First-principles data

1. crystal of ZnSe with nitrogen doping of 10^16.5 per cm³, thermally annealed at 550 °C following 550 °C growth at anion share 0 under hydrogen at 10^0 bar: HSE (33% exact exchange) defect energies with mass action log10 of the p-type carrier density in 1/cm³ 16.28
2. (Be, Sb)-codoped GaAs (10^19.12 and 10^20.3 cm⁻³, respectively) grown at 1000 °C and an anion share of 0.38: VASP (PBEsol with hybrid band edges) log10 of the p-type carrier density in 1/cm³ 19.12, log10 of the compensating charge concentration in cm⁻³ 15.99, decimal logarithm of the solubility in atoms per cubic centimetre 20.21, μ − μ_sat -0.314 eV
3. GaAs–35% AlAs solid solution with 10^17 cm⁻³ Ge doping, grown at 800 °C (anion share 0): our DFT code (r2SCAN) log10 of the p-type carrier density in 1/cm³ 16.85, decimal logarithm of the solubility in atoms per cubic centimetre 19.91, μ − μ_sat -0.978 eV
4. WS2 with Nb impurities at 10^17 cm⁻³, grown at 700 °C under conditions corresponding to 0 on a scale from anion-poor (0) to anion-rich (1): our DFT code (r2SCAN) log10 of the p-type carrier density in 1/cm³ 16.80, acceptor level E_A 0.110 eV, μ − μ_sat -0.977 eV
5. SnS, doped with 10^19 cm⁻³ Tl, grown at 430 °C with anion share 0.5: HSE (33% exact exchange) defect energies in mass action log10 of the p-type carrier density in 1/cm³ 19.01, log10 of the compensating charge concentration in cm⁻³ 15.4
6. crystal of AlP with zinc doping of 10^16.4 per cm³, thermally annealed at 350 °C following 550 °C growth at anion share 0.8 under hydrogen at 10^−3.5 bar: VASP (PBEsol with hybrid band edges) log10 of the p-type carrier density in 1/cm³ 15.23, log10 of the compensating charge concentration in cm⁻³ 16.28, μ − μ_sat -0.147 eV
7. GaAs with Zn impurities at 10^19.55 cm⁻³, grown at 875 °C under conditions corresponding to 0.45 on a scale from anion-poor (0) to anion-rich (1): VASP (PBEsol with hybrid band edges) log10 of the p-type carrier density in 1/cm³ 19.55, acceptor level E_A 0.0223 eV, log10 of the compensating charge concentration in cm⁻³ 16.82, μ − μ_sat -0.195 eV
8. SnS, doped with 10^18.15 cm⁻³ Na, grown at 700 °C with anion share 1 and 10^−2.5 bar of hydrogen, annealed at 275 °C: our DFT code (r2SCAN) (remark: hydrogen from H2 or its compound with the anion, whichever gives it the lower chemical potential) log10 of the p-type carrier density in 1/cm³ 20.41, acceptor level E_A 0.00141 eV, log10 of the compensating charge concentration in cm⁻³ 15.06, μ − μ_sat -0.634 eV
9. Ge, doped with 10^19.25 cm⁻³ Ga, grown at 900 °C: our DFT code (r2SCAN) log10 of the p-type carrier density in 1/cm³ 19.25, acceptor level E_A 0.00847 eV
10. ZnTe, doped with 10^16.89 cm⁻³ P, grown at 450 °C with anion share 0.31: VASP (PBEsol) log10 of the p-type carrier density in 1/cm³ 16.90, acceptor level E_A 0.0447 eV, μ − μ_sat -0.679 eV
11. SnSe with 40% SnS, doped with 10^18.6 cm⁻³ Li, grown at 700 °C with anion share 0.9: VASP (PBEsol with hybrid band edges) log10 of the p-type carrier density in 1/cm³ 19.70, acceptor level E_A 0.00108 eV, decimal logarithm of the solubility in atoms per cubic centimetre 20.23, μ − μ_sat -0.446 eV
12. P-doped CuInSe2 (10^18 cm⁻³) grown at 600 °C with an anion share of 1 and a Cu share of 0.8: VASP (PBEsol) log10 of the p-type carrier density in 1/cm³ 20.88, acceptor level E_A 0.0386 eV, log10 of the compensating charge concentration in cm⁻³ 19.88, μ − μ_sat 0.202 eV
13. SnSe, doped with 10^20.15 cm⁻³ Na, grown at 250 °C with anion share 1: VASP (PBEsol with hybrid band edges) log10 of the p-type carrier density in 1/cm³ 20.15, acceptor level E_A 0.00163 eV, log10 of the compensating charge concentration in cm⁻³ 16.74, μ − μ_sat 0.256 eV
14. WSe2 with As impurities at 10^17.5 cm⁻³, grown at 1100 °C under conditions corresponding to 0.12 on a scale from anion-poor (0) to anion-rich (1): our DFT code (r2SCAN) log10 of the p-type carrier density in 1/cm³ 17.32, acceptor level E_A 0.0903 eV, decimal logarithm of the solubility in atoms per cubic centimetre 20.21, μ − μ_sat -0.993 eV
15. AlAs with a GaAs content of 20%, doped with 10^19 Cd atoms/cm³ and 10^18.7 Te atoms/cm³, after growth at 900 °C with anion share 0.85: VASP (PBEsol with hybrid band edges) log10 of the p-type carrier density in 1/cm³ 17.77, decimal logarithm of the solubility in atoms per cubic centimetre 19.08, μ − μ_sat -0.0487 eV
16. silicon containing 10^20 gallium atoms per cm³, grown in a 10^−2 bar hydrogen atmosphere at 1200 °C and then heat-treated at 375 °C: HSE (25% exact exchange in Si, 33% in Ge) defect energies with mass action log10 of the p-type carrier density in 1/cm³ 20.00, decimal logarithm of the solubility in atoms per cubic centimetre 20.06, μ − μ_sat -0.0361 eV